Simulation summary

Formula	System	Method	Remark	Result
β-Si3N4(0001) with 6.0 NH2 and 6.0 NH per nm²	etch step (*N)2(*NH)SiF + HF(g) + HF(g) → (*N)2SiF2···*NH2 + HF(g) (HF adding across the Si-N back bond (to *NH), with a second HF as the proton's relay), 1.50 nm² cell	ωB97M-V//r2SCAN+rVV10	not checked against measurements; a proton is already shared or passed in the adsorbed state	combined adsorption energy of the two reactant molecules before reaction (negative = exothermic) -1.46 eV
GaN(10-10) with coadsorbed NH2 (one on each surface Ga) and H (one on each surface N)	etch step *Ga + *NH2 + HF(g) + NH3(g) → *Ga-F + NH3(g) + NH3(g) (HF turning NH2 into NH3, with NH3 as the proton's relay), periodic slab with a lateral area of 0.99 nm²	rev-vdW-DF2//r2SCAN+rVV10	not checked against measurements	combined adsorption energy E_ads of both molecules in the pre-reaction complex (negative if favourable) -1.10 eV; ΔE_rxn with reactants and products at infinite separation -0.90 eV; energy of the adsorbed products relative to the separated reactants -1.00 eV; combined desorption energy of the two volatile products 0.10 eV